DFT results

- bare W(110), reaction [C5H7O2]* + Mo(C6H6)2 → [C5H7O2]Mo(C6H6)* + C6H6 at a full inhibitor layer of acetylacetone (enol) (bound by Hacac → C5H7O2* + ½ H2; 2.7 per nm²), 1.48 nm² cell, gas at 10 Pa: transition-state theory on optB88-vdW//r2SCAN+rVV10 (remark: not checked against measurements; from a constrained structure, not a true saddle; with estimated vibrations) lg(k/s⁻¹) for the reaction starting from the adsorbed state, 250 °C -5.7
- clean Cu(111), reaction Ru(tmm)(CO)3 → Ru(tmm)(CO)2* + CO* (Ru(tmm)(CO)3 = tricarbonyl(trimethylenemethane)ruthenium) at a full inhibitor layer of iodoethane (bound by EtI → C2H5* + I*; 2.7 per nm²), less one molecule per cell,, 10 Pa gas pressure, 1.48 nm² cell: transition-state theory on optB88-vdW//r2SCAN+rVV10 (remark: not checked against measurements; the inhibitors move aside, over an unknown barrier; with estimated vibrations) lg(k/s⁻¹) for the reaction starting from the adsorbed state, 250 °C 6.9, decadic logarithm of the reverse reaction rate constant, k in s⁻¹, at 250 °C 6.4, log10(r_fwd / s⁻¹) per site at 250 °C, reverse reaction neglected 0.5
- amorphous WO3 with 4.1 OH per nm² (a model of tungsten's native oxide), reaction [C2H5O]* + MoCl5 → Cl* + [C2H5O]MoCl4 at a full inhibitor layer of ethanol (bound by EtOH + OH* → C2H5O* + H2O; 3.4 per nm²), less one molecule per cell,, 1.46 nm² cell, gas at 10 Pa: transition-state theory on optB88-vdW//r2SCAN+rVV10 (remark: not checked against measurements; a higher saddle may lie on the way; a lower path may exist; an unconfirmed saddle; one patch of a glass that a learned potential made; with estimated vibrations) lg(k/s⁻¹) for the reaction starting from the adsorbed state, 400 °C -0.2
- bare TaN(100) (cubic, distorted), reaction Hf(NEtMe)4 → C12H31HfN4* + H* (by C-H scission, with the H going to the surface's N; Hf(NEtMe)4 = tetrakis(ethylmethylamido)hafnium), 10 Pa gas pressure, 1.54 nm² cell: transition-state theory on rev-vdW-DF2//r2SCAN+rVV10 (remark: this method missed its lab check on sticking probabilities; a structure isn't fully relaxed; its electronic state is in doubt; the ideal slab's distortion is peculiar to this cell; with estimated vibrations) lg(k/s⁻¹) for the reaction starting from the adsorbed state, 250 °C 3.8
- OH-terminated amorphous SiO2 (4.1 OH nm⁻²), reaction O-H* + RuO4 → O-RuO3(OH)* at a full inhibitor layer of (dimethylamino)dimethyl(octyl)silane (bound by SiMe2(nOct)(NMe2) + H* → SiC10H23* + C2H7N; 2.8 per nm²), less one molecule per cell,, 10 Pa gas pressure, 1.45 nm² cell: transition-state theory on optB88-vdW//r2SCAN+rVV10 (remark: not checked against measurements; an unconfirmed saddle; one patch of a glass that a learned potential made; the reference layer relaxed to a lower form; the slab has a lower form; with estimated vibrations) lg(k/s⁻¹) for the reaction starting from the adsorbed state, 250 °C -0.2
- clean Mo(110), reaction Al(iBu)3 → Al(iBu)2* + iBu* (Al(iBu)3 = triisobutylaluminium) at a full inhibitor layer of aniline (bound by aniline → C6H6N* + ½ H2; 2.6 per nm²), 10 Pa gas pressure, 1.54 nm² cell: transition-state theory on rev-vdW-DF2//r2SCAN+rVV10 (remark: not checked against measurements; from a constrained structure, not a true saddle; with estimated vibrations) lg(k/s⁻¹) for the reaction starting from the adsorbed state, 250 °C -25.3
- bare TiN(100) surface, reaction LaCp3 → La(C5H5)2* + C5H5* (LaCp3 = tris(cyclopentadienyl)lanthanum) at a full inhibitor layer of aniline (bound by aniline → C6H6N* + ½ H2; 4.5 per nm²), less one molecule per cell,, 10 Pa gas pressure, 1.78 nm² cell: transition-state theory on rev-vdW-DF2//r2SCAN+rVV10 (remark: not checked against measurements; from a constrained structure, not a true saddle; its electronic state is in doubt; the inhibitors move aside, over an unknown barrier; with estimated vibrations) lg(k/s⁻¹) for the reaction starting from the adsorbed state, 250 °C -39.1
- OH-terminated amorphous Al2O3 (7.2 OH nm⁻²), reaction MoCl5 → MoCl4* + Cl* at a full inhibitor layer of 1,2-ethanedithiol (bound by ethanedithiol + OH* → C2H5S2* + H2O; 2.7 per nm²), 10 Pa gas pressure, 1.11 nm² cell: transition-state theory on optB88-vdW//r2SCAN+rVV10 (remark: not checked against measurements; from a constrained structure, not a true saddle; one patch of a glass that a learned potential made; the slab has a lower form; with estimated vibrations) lg(k/s⁻¹) for the reaction starting from the adsorbed state, 400 °C 2.7